MnAuAg in No. 107 was studied in DFT (PBEsol), where its volume equals 15.9 Å^3/atom.
Within WC, Mo3Co2NiSi3 in No. 156 (-2% uniaxial deformation along [1-100]) is found to have a density of states within about 0.2 eV of the Fermi energy of 0.592 states/eV per atom.
ordered Mg0.5Cd0.25Zn0.25S in No. 156 was studied in r2SCAN meta-GGA, where its harmonic average of the effective mass of holes over crystal directions equals 0.611 mₑ.
magnesium thioindate in No. 97 (pressure: 4 GPa) was studied in TASK, where its theoretical Eg^dir equals 2.657 eV.
Within DFT (PBEsol), Ca3Ag3SbP2 in No. 174 is found to have a ΔHf of -0.75 eV/atom.
Within PET-MAD-S 1.6 (machine-learned potential), NaSrRhF6 in P312 (+2.4% biaxial strain in the (0001) plane) is found to have a strain energy of 2.896 meV/atom and a mean biaxial stress (tension positive) of 1.280 GPa.
Within TM, PbIn2SnO6 in No. 148 (pressure: 6 GPa) is found to have an effective mass of electrons of 0.29 mₑ.
thallium(I) hexafluoroantimonate in No. 148 (at the lattice parameters of TlUF6) was studied in HSEsol, where its theoretical bandgap energy equals 5.55 eV.
Within DFT (PBEsol), Cu5Pd in P4/mmm is found to have a density of states within about 0.2 eV of the Fermi energy of 0.348 states/eV per atom.
TaRuCoGa in No. 216 (under biaxial strain of +1% in the (111) plane) was studied in DFT-LDA, where its local orbital moment on the most magnetic species equals 0.030 μB, its strain energy equals 3.391 meV/atom and its mean biaxial stress (tension positive) equals 4.093 GPa.
WOBr4 in I4 (-0.75% biaxial strain in the (001) plane) was studied in r2SCAN+rVV10, where its volume equals 25.9 Å^3/atom.
Within HSE06+D3, carbon dioxide phase III (pressure: 2 GPa) is found to have a length of lattice vector a of 5.229 Å, a b-axis length of 4.681 Å, a length of lattice vector c of 6.316 Å, a calculated density of 1.891 g/cm³, an average nearest-neighbour interatomic distance of 1.161 Å and a minimum first-shell coordination distance d_min of C of 1.161 Å. When CO2 (solid, Pa-3) at ambient pressure is measured, the density is 1.594 g/cm³ (173 K).